Q: What does hybrid DFT (HSE06) give for YCu₃P₂ in P3̄m1?
A: The formation energy is -0.7 eV/atom.

Task: estimate the HSE12s+SOC result for Zr₃Si₄C₇ in R3m.
Answer: volume 13 Å³/atom

Task: estimate the hybrid DFT (HSE06) result for ZrGaSi₂ in I4/mmm.
Answer: volume 16 Å³/atom

Q: What does DFT (PBEsol) give for InBSb2 in P-4m2?
A: The elastic constant C33 is 97.49 GPa, the elastic constant C44 is 29.80 GPa, the Poisson's ratio (Hill average) is 0.328, the Vickers hardness (empirical estimate) is 3.686 GPa, the longitudinal speed of sound in a polycrystal is 3.966 km/s and the transverse speed of sound in a polycrystal is 2.007 km/s.

Q: What does DFT (r2SCAN) give for Al₇N₃Sb₄ in R3 (remark: without LO-TO splitting)?
A: The highest zone-center phonon is 574 cm-1.

Task: estimate the HSE06+D3 result for GeIBr₂ in C2/m (at 2 GPa).
Answer: lattice constant a 6.740 Å, lattice constant b 11.21 Å, lattice constant c 7.588 Å, density 4.435 g/cm³, mean distance to the nearest neighbour 2.333 Å and shortest distance from I to its first shell of neighbours 2.475 Å

Task: estimate the DFT (r2SCAN) result for Rb2AuI in R-3m.
Answer: volume 46 Å³/atom

Task: estimate the DFT-LDA result for half-Heusler HfRhSb in F4̄3m.
Answer: lowest optical phonon at the zone centre (negative if imaginary) 165.6 cm⁻¹, mean electronic relative permittivity 15.56, long-wavelength refractive index (mean over directions) 3.945 and birefringence (extraordinary less ordinary index) 0.000

Task: estimate the N12 result for ZnAc₂O₄ in I4/mmm.
Answer: bulk modulus 146 GPa

Task: estimate the DFT (r2SCAN) result for InCuAsO₄ in I4̄ (same cell size and shape as AgCuAsO₄) (remark: without LO-TO splitting).
Answer: highest zone-center phonon 758 cm-1

Q: What does PET-MAD-S 1.6 (machine-learned potential) give for MgCdGe2P4 in I-4?
A: The volume is 22 Å³/atom.

Task: estimate the hybrid DFT (HSE06) result for CaAgCuSi2 in I-4m2 (at 1.5 GPa).
Answer: density of states within about 0.2 eV of the Fermi level 0.246 states/eV per atom

Q: What does MACE-MPA-0 (machine-learned potential) give for Mg₂Zn₂S₃Te in Amm2?
A: The lowest optical phonon at the zone centre (negative if imaginary) is 43.91 cm⁻¹.

Task: estimate the DFT (PBEsol) result for In₅Ga₂N₇ in I4̄m2 (remark: without LO-TO splitting).
Answer: highest zone-center phonon 610 cm-1

Q: What does r²SCAN-L give for FeNbO4 in F222?
A: The magnetic moment is 0.0 μB/atom.

Task: estimate the hybrid DFT (HSE06) result for AlBP₂ in P3m1 (same cell size and shape as GaBP₂) (remark: without LO-TO splitting).
Answer: highest zone-center phonon 762 cm-1